Simulation summary

Task: estimate the PBEsol result for the band of the O-H stretch of OH bonded to Si (one mode per cell) at the reacting site after the step O-H* + MoCl5 → O-MoCl4* + HCl on α-cristobalite SiO2(101) with 4.9 single silanols per nm² (1.6 nm² cell) (remark: not checked against measurements; the product may have lower forms).
Answer: out-of-plane IR intensity per cell 8.2 km/mol